First-principles data

Li₃N (space group No. 191), +1% biaxial strain in the (0001) plane | PBEsol | lowest optical phonon at the zone centre (negative if imaginary) -64.68 cm⁻¹
MnSe (space group No. 194), +1% uniaxial strain along [0001] | PET-OMat-S (machine-learned potential) | lowest optical phonon at the zone centre (negative if imaginary) 124.4 cm⁻¹
Ag₂S (space group No. 224) | WC | lowest optical phonon at the zone centre (negative if imaginary) -26.53 cm⁻¹
α-Ti (space group P63/mmc), +1.8% shear strain between [0001] and [1-100] | PET-MAD-S 1.6 (machine-learned potential) | lowest optical phonon at the zone centre (negative if imaginary) 119.5 cm⁻¹